Simulation summary

Compound	Case	Theory	Remark	²⁹Si isotropic hyperfine coupling constant [MHz]	b(²⁹Si) (A∥ = a + 2b) [MHz]
silicon-I	germanium–cobalt complex (Ge_{Si}–Co_{i}), charge +1, spin 1, about C2v symmetry, nucleus: Si with 4 Si at 2.36 to 2.39 Å and 1 Co at 2.75 Å, 2.75 Å from the atom with the most spin, mean of 4 alike	DD-PBE0 on HSE06 geometries	the isotropic part lacks core polarization	-8.13	-1.30